Simulation summary

r2SCAN+D3(BJ) gives a 2D slab of Tl<sub>2</sub>O an ionization energy of 5.0 eV.
Experimentally, CdTe (F-43m) has an ionisation energy of 5.9 eV (sum of gap and electron affinity). PBEsol+D3(BJ) gives the (10-10) facet of hexagonal CdTe (thickness t = 16.2 Å) an ionization energy of 5.3 eV.
In experiments on SiO2 (amorphous), the ionisation energy is 9.4 eV. HSE06 hybrid DFT predicts that the (100) facet of alpha-cristobalite SiO<sub>2</sub> (P4<sub>1</sub>2<sub>1</sub>2) (thickness t = 10.0 Å) has an ionization energy of 8.6 eV.
Experiment gives GaN (P63mc) an ionisation energy of 7.5 eV (p-type; sum of electron affinity and band gap). DFT (PBEsol) gives the (10-10) facet of wurtzite GaN (P6<sub>3</sub>mc) (thickness t = 13.9 Å) an ionization energy of 5.8 eV.
DFT-LDA predicts that the (110) facet of AgI (Fm-3m) (thickness t = 12.7 Å) has an ionization energy of 5.1 eV.
DFT-LDA predicts that the (11-20) surface of AuGaTe2 (P3m1) (8.8 Å film) has an ionization energy of 5.2 eV.
r2SCAN meta-GGA gives the (11-20) facet of C<sub>2</sub>Si (P3m1) (thickness t = 8.8 Å) an ionization energy of 5.0 eV.
PBE0@PBE gives the (010) facet of LaYO<sub>3</sub> (P2<sub>1</sub>/m) (thickness t = 3.8 Å) an ionization energy of 6.2 eV.